Calculated properties

Crystal & Symmetry & System & Functional & Remark & Result \\
\hline
NbN & #225 & constant hydrostatic P = 8 GPa, tension ∥ [111], other σ$_{ij}$ relaxed, σ and ε referenced to the state under P alone & r²SCAN & in r2SCAN the structure is unstable, or nearly so, even before it's strained & dilatation at 55% applied strain in tension 25.9 %; dilatation at 57.5% applied strain in tension 27.6 %; dilatation at 60% applied strain in tension 29.0 % \\
CuZn & Pm-3m & in shear on (110) along [1-11], other stresses relaxed & r²SCAN & - & change in volume when sheared to 1.4% strain 0.0 %; change in volume when sheared to 3.5% strain 0.0 %; change in volume when sheared to 4.4% strain 0.0 %; change in volume when sheared to 5.2% strain 0.0 %; change in volume when sheared to 5.7% strain 0.0 %; change in volume when sheared to 6.1% strain 0.0 % \\
NaCl & Fm-3m & in tension along [111], other stresses relaxed & r²SCAN & past the first instability in r2SCAN & dilatation at 22.5% applied strain in tension 14.3 %; dilatation at 25% applied strain in tension 16.4 %; dilatation at 27.5% applied strain in tension 18.9 %; dilatation at 30% applied strain in tension 21.6 %; dilatation at 32.5% applied strain in tension 24.4 %; dilatation at 35% applied strain in tension 27.3 % \\
CuAl$_{2}$ & #140 & C16 phase, pure shear stress on the (110) plane in the [001] direction & r²SCAN & - & change in volume when sheared to 21% strain 2.2 %; change in volume when sheared to 22.8% strain 2.6 % \\
Co & P63/mmc & in uniaxial strain normal to (11-20), lateral lattice held & GGA-PBEsol & - & dilatation at 1.2% applied strain in tension 1.2 %; dilatation at 3% applied strain in tension 3.0 %; dilatation at 6% applied strain in tension 6.0 %; dilatation at 9% applied strain in tension 9.0 % \\
PtAl2 & Fm-3m & fluorite-type structure, in biaxial tension in (111), equal strains in the plane, free along its normal & r²SCAN & - & ΔV/V$_{0}$ at 0.8% biaxial strain 0.8 %; ΔV/V$_{0}$ at 2% biaxial strain 1.9 %; ΔV/V$_{0}$ at 4% biaxial strain 4.1 %; ΔV/V$_{0}$ at 6% biaxial strain 6.4 % \\
Ru & #194 & ordered substitutional alloy with Pd occupying 1/16 of the Ru sites, P-6m2 Ru$_{15}$Pd cell, zero net charge, [0001] tensile loading, transverse and shear stresses relaxed & r²SCAN & run without spin, though a magnetic state lies lower at the highest stress & dilatation at 12.5% applied strain in tension 7.3 %; dilatation at 15% applied strain in tension 8.7 %; dilatation at 17.5% applied strain in tension 10.2 % \\
SiC & F-43m & in tension along [221], other stresses relaxed & r²SCAN & - & dilatation at 1% applied strain in tension 0.8 %; dilatation at 2.5% applied strain in tension 2.0 %; dilatation at 5% applied strain in tension 3.9 %; dilatation at 7.5% applied strain in tension 5.9 %; dilatation at 10% applied strain in tension 7.9 %; dilatation at 12.5% applied strain in tension 9.9 % \\
Ni$_{3}$Sn$_{4}$ & #12 & Ni3Sn4-type structure, axes b < c < a, β = 105°, in shear on (010) along [001], other stresses relaxed & r²SCAN & - & change in volume when sheared to 1.4% strain 0.0 %; change in volume when sheared to 3.5% strain 0.1 %; change in volume when sheared to 7% strain 0.2 %; change in volume when sheared to 10.5% strain 0.5 %; change in volume when sheared to 14% strain 1.0 %; change in volume when sheared to 17.5% strain 1.6 % \\
NbSi2 & P6222 & C40 structure, in shear on (0001) along [-12-10], other stresses relaxed & r²SCAN & - & change in volume when sheared to 1.4% strain 0.0 %; change in volume when sheared to 3.5% strain 0.0 %; change in volume when sheared to 7% strain 0.1 %; change in volume when sheared to 10.5% strain 0.2 %; change in volume when sheared to 14% strain 0.4 %; change in volume when sheared to 17.5% strain 0.7 % \\
Cu & Fm-3m & ordered alloy with Sc on 1 of 16 Cu sites, neutral Cu15Sc cell of symmetry Im-3m, in tension along [110], other stresses relaxed & r²SCAN & - & dilatation at 7.5% applied strain in tension 1.3 %; dilatation at 10% applied strain in tension 1.0 % \\
SiO$_{2}$ & #136 & rutile-type structure, uniaxial tension along [001], other stresses relaxed & r²SCAN & - & dilatation at 1% applied strain in tension 0.4 %; dilatation at 2.5% applied strain in tension 1.0 %; dilatation at 5% applied strain in tension 2.1 %; dilatation at 7.5% applied strain in tension 3.2 %; dilatation at 10% applied strain in tension 4.4 %; dilatation at 12.5% applied strain in tension 5.6 % \\
BN & #194 & layered hexagonal polymorph, sheared along [-12-10] on (10-10) planes, other stresses relaxed & r2SCAN+rVV10 & past the first instability in r2SCAN+rVV10 & change in volume when sheared to 3.5% strain 0.0 %; change in volume when sheared to 7% strain -0.1 %; change in volume when sheared to 10.5% strain -0.3 %; change in volume when sheared to 14% strain -0.4 %; change in volume when sheared to 17.5% strain -0.4 %; change in volume when sheared to 21% strain -0.6 % \\